DFT results

[r2SCAN] Mo12NiPtGa2 (Fm-3): density of states within about 0.4 eV of the Fermi level = 0.689 states/eV per atom, energy of mixing from Mo6PtGa and Mo6NiGa in the Pm-3 structure = -1.218 meV/atom
[r2SCAN] B2 Nb4 P1 Sn1 (P-6m2), neutral phosphorus vacancy, 32-site supercell: density of states within about 0.4 eV of the Fermi level = 0.429 states/eV per atom
[HSE06] Mg1 Pd4 Pt1 (Cmmm), neutral palladium vacancy (site 1 of 2), 36-site supercell: density of states within about 0.4 eV of the Fermi level = 0.643 states/eV per atom
[optB88-vdW] Al3 Ca2 Ir2 (C2/m), neutral calcium-on-aluminum antisite defect (next to 2 Al and 4 Ir), 28-site supercell: density of states within about 0.4 eV of the Fermi level = 0.484 states/eV per atom
[PBEsol+SOC] Al1 B2 (P6/mmm): density of states within about 0.4 eV of the Fermi level = 0.125 states/eV per atom
[vdW-DF3-opt2] C4 Mo1 Ti1 Zr2 (P-1), substitutional germanium on the carbon site (next to 2 Mo, 1 Ti and 3 Zr), 1-in-16 replacement: density of states within about 0.4 eV of the Fermi level = 0.332 states/eV per atom
[TM] C1 N1 Ti1 Zr1 (R3m), substitutional fluorine on the nitrogen site, 1-in-7 replacement: density of states within about 0.4 eV of the Fermi level = 0.307 states/eV per atom
[v2-sregTM] N6 Ti5 Zr1 (P4/mmm), neutral nitrogen self-interstitial, 48-site supercell: density of states within about 0.4 eV of the Fermi level = 0.394 states/eV per atom
[PBEsol] As2 Ba1 Pt2 (I4/mmm), neutral arsenic-on-platinum antisite defect (4-fold site), 30-site supercell: density of states within about 0.4 eV of the Fermi level = 0.365 states/eV per atom
[PBEsol] Cu1 Mo1 Ni2 (P4/mmm), substitutional aluminum on the nickel site, 1-in-16 replacement: density of states within about 0.4 eV of the Fermi level = 0.728 states/eV per atom
[BEEF-vdW] B2 Ir2 La1 N1 (I4/mmm): density of states within about 0.4 eV of the Fermi level = 0.192 states/eV per atom
[BEEF-vdW] Al3 Cu1 Rh4 (Pmmm), neutral copper-on-aluminum antisite defect (14-fold site), 32-site supercell: density of states within about 0.4 eV of the Fermi level = 0.476 states/eV per atom
[PBEsol] Ga1 V1 Zn2 (P4/mmm), neutral vanadium vacancy, 32-site supercell: density of states within about 0.4 eV of the Fermi level = 0.370 states/eV per atom
[PBEsol] Hf1 N6 Ta5 (P-3m1), substitutional carbon on the nitrogen site (site 3 of 3), 1-in-24 replacement: density of states within about 0.4 eV of the Fermi level = 0.312 states/eV per atom
[PBEsol] Co4Hf2Si3Ge (Amm2) (remark: doubtful: it relaxed to a cell whose proportions differ from the given one's by over 8%): density of states within about 0.4 eV of the Fermi level = 0.583 states/eV per atom, energy of mixing from Co2HfSi2 and Co2HfGe2 in the I4/mmm structure = 0.724 meV/atom
[PBEsol] La5 S4 Tl1 (I4/m): density of states within about 0.4 eV of the Fermi level = 0.495 states/eV per atom